First-principles data

compound  symmetry  system  theory  result
IrPTe  P21/c  -  DFT-PBEsol  cell volume per atom 19.0 Å^3/atom
Ga4AlN2P3  R3m  (11-20) surface, 3.6 Å film  DFT-r2SCAN  mean NN distance 2.012 angstrom; slab thickness between the outermost nuclei 2.631 angstrom; minimum distance between any two atoms 1.805 angstrom
Si<sub>7</sub>C<sub>5</sub>  Pm  neutral vacancy on the carbon sublattice (site 1 of 5), 48-atom cell  vdW-DF3-opt2  mean density of states in a window of roughly ±0.4 eV centred on E<sub>F</sub> 0.187 states/eV per atom
Sr<sub>2</sub>La<sub>4</sub>Sn<sub>3</sub>O<sub>2</sub>(101) slab  I4/mmm  14.5 Å film  DFT-r2SCAN  mean NN distance 2.734 angstrom; slab thickness between the outermost nuclei 13.62 angstrom; minimum distance between any two atoms 2.445 angstrom